Q: What does PBEsol on HSE06 geometries give for Al on La's site next to interstitial O in hexagonal La2O3 (P-3m1) (charge +1, spin 1/2, about C1 symmetry, nucleus: La with 8 O at 2.31 to 2.97 Å, 2.97 Å from the atom with the most spin) (remark: the isotropic part lacks core polarization)?
A: The isotropic hyperfine constant a_iso of ¹³⁹La is -5.67 MHz and the anisotropic ¹³⁹La hyperfine coupling constant b (A∥ = a + 2b) is -0.99 MHz.

Task: estimate the PBEsol on HSE06 geometries result for the Ge_{Al}–La_{Al} center in sapphire (Al2O3) (charge +2, spin 1/2, about C1 symmetry, nucleus: La with 11 O at 2.13 to 3.04 Å, part of the defect, 4.13 Å from the atom with the most spin) (remark: the isotropic part lacks core polarization).
Answer: isotropic hyperfine constant a_iso of ¹³⁹La -13.5 MHz and anisotropic ¹³⁹La hyperfine coupling constant b (A∥ = a + 2b) 62.9 MHz